Calculated properties

free-standing (010) slab of polar orthorhombic (Pca21) ZrO2 with 2 cation layers, c as the polar axis, uptake of 2 H2O per surface in a 27 Å² cell
functional: r2SCAN+rVV10
remark: not checked against measurements
interlayer relaxation between cation layers 1 and 2 relative to the bulk (numbered from the surface, averaged over both faces): -1.5 %

Hf(OiPr)4 adsorbed on Ru(0001), with a quarter layer of O in hcp hollows (2×2), adsorbed without dissociation, 0.57/nm²
functional: r2SCAN+rVV10
remark: not checked against measurements; counts from the monomer, though the vapour can be largely dimers
adsorption energy, negative when adsorption is favourable: -3.33 eV

gaseous CuCl(PF3), name: chloro(trifluorophosphine)copper
functional: PBE0-D3(BJ)//ωB97X-D3(BJ)
remark: not checked against measurements; the double hybrid and the other functionals disagree
adiabatic ionization energy: 9.76 eV

amorphous indium gallium zinc oxide with an atomic ratio of In:Ga:Zn = 4:2:3, O atom (bonded to 2 In and 1 Ga; 3.92 Å from the defect) at interstitial H (charge +1; as a hydroxyl; nearest metals Zn at 2.4 Å, In at 2.5 Å, Zn at 2.5 Å, In at 2.6 Å and In at 2.6 Å)
functional: LAK on r2SCAN geometries
remark: such values missed their lab check; a learned potential made the glass
oxygen-17 quadrupolar coupling C_Q: 4.30 MHz

polar o-ZrO2 with 3.12% of the cations replaced by Ca and 1.56% of the O sites left vacant as compensation, (111) film, +2% biaxial strain, Zr31CaO63 SQS cell, homogeneous polarization switching via Pbcm with O crossing the cation planes
functional: LDA
remark: the same calculation in r2SCAN+rVV10 missed its lab check; real films switch at far lower fields
intrinsic coercive field from max. dE/dP along the path, forward switching: 17.4 MV/cm
theoretical intrinsic coercivity from the steepest slope of the polarization-reversal path, backward: 16.0 MV/cm

clean (100) surface of TiN, RuO4 adsorbed on a full inhibitor layer of isopropanol (bound by iPrOH → C3H7O* + ½ H2; 5.0 per nm²), in-plane cell area 1.78 nm²
functional: transition-state theory on optB88-vdW//r2SCAN+rVV10
remark: not checked against measurements; with estimated vibrations
Arrhenius activation energy of molecular desorption at 250 °C: 4.11 eV
log10 of the first-order rate constant for molecular desorption in s⁻¹ at 150 °C: -31.2
log10 of the first-order rate constant for molecular desorption in s⁻¹ at 250 °C: -21.8
log10 of the first-order rate constant for molecular desorption in s⁻¹ at 350 °C: -15.4

amorphous InGaO_x (In/Ga = 1/2), Ga atom (bonded to 6 O at 1.88 to 2.32 Å), no defects, quench #2
functional: r2SCAN with semicore states
remark: such values missed their lab check; a learned potential made the glass
⁷¹Ga NMR quadrupolar coupling parameter C_Q: 28.2 MHz

Mo (molybdenum) [Im-3m], foreign Ag atom on the (110) crystal face, Ag line density of one atom per 8.1 Å of ledge, unreconstructed vicinal (5 4 -1) face with ledges along [1-11] and terraces 11.5 Å across
functional: r2SCAN+rVV10 on rescaled PBEsol geometries
remark: not checked against measurements
step binding energy (most stable step site vs. most stable terrace site, positive if the step is favored): 0.44 eV
change in step energy per unit length on moving Ag from the terrace to the step: -53 meV/Å
base-10 logarithm of the occupation of the most favourable step site relative to the most favourable terrace site (dilute Boltzmann approximation, 25 °C): 7.4
base-10 logarithm of the occupation of the most favourable step site relative to the most favourable terrace site (dilute Boltzmann approximation, 200 °C): 4.6
base-10 logarithm of the occupation of the most favourable step site relative to the most favourable terrace site (dilute Boltzmann approximation, 400 °C): 3.3

polar o-HfO2 with 3.12% of the cations replaced by Sr and 1.56% of the O sites left vacant as compensation, (111) epitaxial film, biaxial strain of +2%, alloy modelled by one Hf31SrO63 SQS, spatially uniform switching where the spacer layers turn polar and the polar layers turn into spacers
functional: r2SCAN+rVV10
remark: another path to the same state is lower
volume per cation at the transition state: 35.54 Å3
calculated band gap E_g (at the transition state): 4.29 eV

fluorine-passivated wurtzite ZnO(10-10) with 11.9 fluorine atoms per nm², reaction Zn* + 2 F* + CO(g) → Zn vacancy + ZnF2(CO)(g) at a top Zn atom (originally bonded to 4 F and 1 O), 1.34 nm² slab cell
functional: RPBE//r2SCAN+rVV10
remark: not checked against measurements; the surface is metastable, as it has a lower form
energy of the overall reaction per atom removed: 1.32 eV

amorphous In-Ga-Zn oxide (In:Ga:Zn = 2:3:1), O vacancy (charge +1; the missing O was bonded to 1 In, 1 Ga and 1 Zn; nearest metals In at 1.9 Å, Zn at 2.3 Å, Ga at 2.6 Å, In at 3.0 Å and In at 3.2 Å)
functional: HSE06
remark: not checked against measurements; a learned potential made the glass
energy measured from the midpoint of the two neighbouring charge states' energies (never thermodynamically stable if positive): 0.22 eV

interface between fcc Cu(111) and MnP-type PtSi(010), stack given from the bottom upwards, 24:4 matched surface cells, coherency strain up to 1.2%, azimuthal misorientation 8° between successive crystals' close-packed rows
functional: r²SCAN
remark: an idealized interface
net Bader charge per unit area of the lower Cu: 0.4 e/nm²
Q_Bader/A of the upper PtSi: -0.4 e/nm²

low quartz (silica), interstitial Ga (Ga_i) diffusion, path: the lowest for long-range travel along one line, charge +3
functional: PBEsol
remark: a rival form or path lies close; not checked against measurements
lowest principal value of the migration dipole tensor, P_saddle − ⟨P_ground⟩ with the ground state averaged over its orientations (positive when it dilates the lattice): -3.9 eV
middle eigenvalue of ΔP = P_saddle − ⟨P_ground state⟩, with ⟨ ⟩ the average over orientations (positive for lattice expansion): -2.0 eV
ΔP_max, largest principal elastic dipole of the transition state after subtracting the orientation-averaged ground-state dipole (positive for dilatation of the crystal): 2.6 eV

bare Mo(110) as against amorphous SiO2 with 4.1 × 10¹⁴ OH/cm², initial uptake of tricarbonyl(trimethylenemethane)ruthenium after the inhibitor aniline (100 Pa; a layer with a one-molecule gap in each cell wherever it stays), precursor partial pressure 10 Pa
functional: transition-state theory on r2SCAN+rVV10 (no better than guessing on published processes)
remark: this method missed its lab check on sticking probabilities; first steps on ideal surfaces, not a film's selectivity; one patch of a glass that a learned potential made; the reference surface relaxed to a lower form; the slab has a lower form; this approach missed its lab check on selectivity; uptake on Mo(110) may be too high
log10 of the uptake rate ratio of Mo(110) to SiO2 at 150 °C: 7.6

interstitial O near the interface of amorphous Al2O3 on amorphous InGaZnO4, 0.5 Å into the amorphous InGaZnO4 from interface 1, bonded to 1 O at charge +2, bonded to 2 Ga + 1 Zn at charge -2
functional: HISS
remark: one site in one model; shallow levels aren't counted; includes a wider rearrangement of the stack; the defect moves or rebonds away from this site
equilibrium charge state for E_F = E_VBM of a-InGaZnO4: 2 e
thermodynamically stable charge state for E_F at the a-InGaZnO4 CBM: -2 e

diamond (carbon), Ce_C center
functional: DD-RSH-CAM
nearest-neighbour Ce–C distance, charge state +2: 1.85 Å
displacement of Ce from the lattice site in charge state +2: 0.34 Å
nearest-neighbour Ce–C distance, charge state +1: 1.89 Å
displacement of Ce from the lattice site in charge state +1: 0.23 Å
nearest-neighbour Ce–C distance, charge state 0: 1.97 Å
displacement of Ce from the lattice site in charge state 0: 0.05 Å

hexagonal boron nitride, C_B center, at the measured lattice, charge 0, spin 1/2, about C3v symmetry, nucleus: N with 1 C at 1.41 Å and 2 B at 1.45 Å, 1.41 Å from the atom with the most spin, mean of 3 alike
functional: r2SCAN on HSE06 geometries
¹⁴N nuclear quadrupole coupling constant: 2.36 MHz
net spin within the atom's Voronoi cell: 0.025 electrons

dissociative attachment of a free electron to SiCl2(NCO) (gas phase, products SiCl(NCO)⁻ and Cl)
functional: PBE0-D3(BJ)//ωB97X-D3(BJ)
remark: not checked against measurements
thermochemical onset at 0 K: 1.71 eV

amorphous InGaZnO4 (cooled at 270 K/ps), In atom (bonded to 6 O; 2.67 Å from the defect) at interstitial H (charge -1; as a hydroxyl; nearest metals Zn at 2.6 Å, In at 2.7 Å, In at 2.7 Å, In at 2.7 Å and In at 2.9 Å)
functional: r²SCAN
remark: such values missed their lab check, which had only other elements; a learned potential made the glass; it may ionize in a larger cell; metals trap two of the electrons, and in HSE06 such forms are almost never as stable as charge +1
¹¹⁵In C_Q: 272 MHz
η (EFG): 0.27

asymmetric 27.8° grain boundary (2 -8 7)/(-10 4 1) (Σ13) in fcc Ir
functional: PBEsol + Landauer transport
remark: the same calculation in r2SCAN missed its lab check
areal resistance: 0.539 fΩ m²
mean probability of electron backscattering into the (2 -8 7) grain for incidence from that grain: 51.8 %
mean probability of electron backscattering into the (-10 4 1) grain for incidence from that grain: 52.8 %
G/A (Landauer): 0.9699 ×10¹⁵ S/m²

gaseous SiI3N(CH3)2, p = 10 Pa, p(N2) = 100 Pa
functional: unimolecular rate theory on r2SCAN-D4//PBE0-D3(BJ)
remark: the same calculation in ωB97M-V missed its lab check on main-group rates
log10 of the upper-bound overall first-order rate of one-step unimolecular decomposition in s⁻¹ at 100 °C: -19.7
log10 of the upper-bound overall first-order rate of one-step unimolecular decomposition in s⁻¹ at 200 °C: -11.9
log10 of the upper-bound overall first-order rate of one-step unimolecular decomposition in s⁻¹ at 300 °C: -6.8
log10 of the upper-bound overall first-order rate of one-step unimolecular decomposition in s⁻¹ at 400 °C: -3.3
minimum possible temperature for the overall single-step unimolecular decomposition rate to reach 0.01 s⁻¹: 445 °C

gas-phase dissociative electron attachment e⁻ + MoMeF5 → MoF5 + CH3⁻
functional: CCSD(T)//ωB97X-D3(BJ)
remark: not checked against measurements; some of this molecule's thresholds have a large triples correction
thermochemical onset at 0 K: 1.03 eV

amorphous indium gallium zinc oxide with an atomic ratio of In:Ga:Zn = 2:1:1, 99 O atoms, no defects, quench #6
functional: r²SCAN
remark: not checked against measurements; a learned potential made the glass
site-averaged O 1s binding energy shift ΔE_B without final-state effects for the 11 atoms with a first coordination shell of 3 In and 1 Ga, relative to the overall O average: 0.19 eV
site-averaged O 1s binding energy shift ΔE_B without final-state effects for the 10 atoms with a first coordination shell of 3 In and 1 Zn, relative to the overall O average: 0.11 eV
mean initial-state 1s binding energy of the 4 O atoms bound to 4 In minus that of all O atoms: -0.19 eV
site-averaged O 1s binding energy shift ΔE_B without final-state effects for the 8 atoms with a first coordination shell of 1 In and 2 Ga, relative to the overall O average: 0.11 eV
mean O 1s core-level binding-energy shift for the 3 sites with 1 In, 2 Ga and 1 Zn nearest neighbors (initial state, relative to the mean of all O sites): 0.28 eV
mean O 1s core-level binding-energy shift for the 4 sites with 1 In, 1 Ga and 1 Zn nearest neighbors (initial state, relative to the mean of all O sites): -0.18 eV

gas-phase ion-pair formation e⁻ + SeH(OMe) → Se(OMe)⁺ + H⁻ + e⁻
functional: CCSD(T)//ωB97X-D3(BJ)
remark: not checked against measurements
thermochemical onset at 0 K: 10.99 eV